{"formula": "InGaZnO4 in the amorphous phase", "case": "O atom (bonded to 2 In and 1 Ga at 1.80 to 2.12 Å), defect-free, quenched sample 3", "xc": "r²SCAN", "remark": "such values missed their lab check; a learned potential made the glass", "¹⁷O quadrupole coupling constant (C_Q) [MHz]": 6.27, "electric field gradient asymmetry parameter": 0.40}
{"formula": "methylated amorphous SiO2 (a model of SiOCH), with 2.8 Si-CH3 and 1.4 OH per nm²", "case": "1,2,4-triazole adsorbed, 1.45 nm² cell, gas at 10 Pa", "xc": "transition-state theory on HSE06-D3(BJ)//r²SCAN+rVV10", "remark": "not checked against measurements; one patch of a glass that a learned potential made; the slab may have a lower form", "common logarithm of the fraction of sites occupied by the intact molecule at equilibrium at 250 °C, disregarding reactions": -3.7}